{"formula": "Y3GeTe2", "sg": "C2/m", "xc": "PBEsol", "remark": "without LO-TO splitting", "highest zone-center phonon [cm⁻¹]": 199}
{"formula": "Ag2CdSiS3Se", "sg": "Cm, monoclinic", "xc": "MACE-MPA-0+D3(BJ) (machine-learned potential)", "remark": "without LO-TO splitting", "highest zone-center phonon [cm⁻¹]": 484}
{"formula": "barium oxide BaO4", "sg": "C2/c, monoclinic", "xc": "SevenNet-0 (machine-learned potential)", "remark": "doubtful: it relaxed to a cell whose proportions differ from the given one's by over 8%; without LO-TO splitting", "highest zone-center phonon [cm⁻¹]": 1092}
{"formula": "yttrium gallium telluride Y6GaTe5", "sg": "C2/m, monoclinic", "xc": "PBEsol", "remark": "without LO-TO splitting", "highest zone-center phonon [cm⁻¹]": 199}
{"formula": "Ir5CoAl4 intermetallic", "sg": "P4/mmm, tetragonal", "xc": "PBEsol", "remark": "without LO-TO splitting", "highest zone-center phonon [cm⁻¹]": 441}
{"formula": "LaY3In2", "sg": "Pmc21", "xc": "PBEsol", "remark": "without LO-TO splitting", "highest zone-center phonon [cm⁻¹]": 172}
{"formula": "mercury arsenide HgAs2", "sg": "P-3m1, trigonal", "xc": "PBEsol", "remark": "without LO-TO splitting", "highest zone-center phonon [cm⁻¹]": 231}
{"formula": "VIrCuGa intermetallic", "sg": "F-43m, cubic", "xc": "r²SCAN", "remark": "without LO-TO splitting", "highest zone-center phonon [cm⁻¹]": 215}
{"formula": "tungsten molybdenum carbide WMo3C4", "sg": "Pmn21, orthorhombic", "xc": "PET-OMAD-S (machine-learned potential)", "remark": "without LO-TO splitting", "highest zone-center phonon [cm⁻¹]": 749}
{"formula": "W5RuIr4 intermetallic", "sg": "P4/mmm, tetragonal", "xc": "PET-OMat-S (machine-learned potential)", "remark": "without LO-TO splitting", "highest zone-center phonon [cm⁻¹]": 205}
{"formula": "Mg6InBi5 intermetallic", "sg": "P-1, triclinic", "xc": "PET-MAD-S 1.6 (machine-learned potential)", "remark": "without LO-TO splitting", "highest zone-center phonon [cm⁻¹]": 236}
{"formula": "palladium tin phosphide Pd7SnP2", "sg": "Fmmm, orthorhombic", "xc": "PBEsol", "remark": "doubtful: it relaxed to a cell whose proportions differ from the given one's by over 8%; without LO-TO splitting", "highest zone-center phonon [cm⁻¹]": 323}
{"formula": "Cd3Zn2S2Se3", "sg": "R3m, rhombohedral", "xc": "Stillinger-Weber (force field)", "remark": "without LO-TO splitting", "highest zone-center phonon [cm⁻¹]": 439}
{"formula": "magnesium ruthenium cobalt germanide MgRuCoGe", "sg": "F-43m, cubic", "xc": "SevenNet-l3i5 (machine-learned potential)", "remark": "without LO-TO splitting", "highest zone-center phonon [cm⁻¹]": 286}
{"formula": "barium magnesium gold silicide BaMg2AuSi", "sg": "I4mm, tetragonal", "xc": "PBEsol", "remark": "without LO-TO splitting", "highest zone-center phonon [cm⁻¹]": 284}
{"formula": "Pt5Ag intermetallic", "sg": "Cmmm, orthorhombic", "xc": "PET-OMAD-S (machine-learned potential)", "remark": "without LO-TO splitting", "highest zone-center phonon [cm⁻¹]": 201}
{"formula": "Nb2Mo2CN3", "sg": "P2/m, monoclinic", "xc": "PBEsol", "remark": "without LO-TO splitting", "highest zone-center phonon [cm⁻¹]": 718}
{"formula": "HfAu4Ga intermetallic", "sg": "Cmmm, orthorhombic", "xc": "SevenNet-l3i5 (machine-learned potential)", "remark": "without LO-TO splitting", "highest zone-center phonon [cm⁻¹]": 132}
{"formula": "palladium tungsten phosphide PdWP2", "sg": "P63/mmc, hexagonal", "xc": "PET-OMat-S (machine-learned potential)", "remark": "without LO-TO splitting", "highest zone-center phonon [cm⁻¹]": 358}
{"formula": "LaScNi2Ga2 intermetallic", "sg": "P-3m1, trigonal", "xc": "PBEsol", "remark": "without LO-TO splitting", "highest zone-center phonon [cm⁻¹]": 254}
{"formula": "potassium indium selenide KInSe", "sg": "Cmcm, orthorhombic", "xc": "MACE-MPA-0 (machine-learned potential)", "remark": "without LO-TO splitting", "highest zone-center phonon [cm⁻¹]": 174}
{"formula": "titanium bismuth phosphide Ti6Bi2P", "sg": "P-62m, hexagonal", "xc": "MACE-MPA-0 (machine-learned potential)", "remark": "without LO-TO splitting", "highest zone-center phonon [cm⁻¹]": 426}
{"formula": "Hf5Zn intermetallic", "sg": "P4/mmm, tetragonal", "xc": "PBEsol", "remark": "without LO-TO splitting", "highest zone-center phonon [cm⁻¹]": 172}
{"formula": "La5PtZn4", "sg": "P4/mmm", "xc": "PET-OMat-S (machine-learned potential)", "remark": "without LO-TO splitting", "highest zone-center phonon [cm⁻¹]": 119}
{"formula": "lanthanum zinc germanide LaZnGe2", "sg": "Cmcm, orthorhombic", "xc": "SevenNet-l3i5 (machine-learned potential)", "remark": "without LO-TO splitting", "highest zone-center phonon [cm⁻¹]": 207}
{"formula": "LaYAu4 intermetallic", "sg": "P4/mmm, tetragonal", "xc": "MACE-MPA-0 (machine-learned potential)", "remark": "without LO-TO splitting", "highest zone-center phonon [cm⁻¹]": 146}
{"formula": "scandium iridium boride Sc2Ir6B", "sg": "Fm-3m, cubic", "xc": "PBEsol", "remark": "without LO-TO splitting", "highest zone-center phonon [cm⁻¹]": 690}
{"formula": "Ba2Cu3Se2O2", "sg": "I4/mmm, tetragonal", "xc": "PBEsol", "remark": "without LO-TO splitting", "highest zone-center phonon [cm⁻¹]": 426}
{"formula": "MgFeIr2 intermetallic", "sg": "Fm-3m, cubic", "xc": "r²SCAN", "remark": "without LO-TO splitting", "highest zone-center phonon [cm⁻¹]": 355}
{"formula": "Mg4Ag3 intermetallic", "sg": "I4/mmm, tetragonal", "xc": "MACE-MPA-0 (machine-learned potential)", "remark": "without LO-TO splitting", "highest zone-center phonon [cm⁻¹]": 229}
{"formula": "Co4PtNi2 intermetallic", "sg": "R3m, rhombohedral", "xc": "MACE-MPA-0 (machine-learned potential)", "remark": "without LO-TO splitting", "highest zone-center phonon [cm⁻¹]": 252}
{"formula": "HfTiGe4", "sg": "Amm2", "xc": "PET-MAD-S 1.6 (machine-learned potential)", "remark": "without LO-TO splitting", "highest zone-center phonon [cm⁻¹]": 250}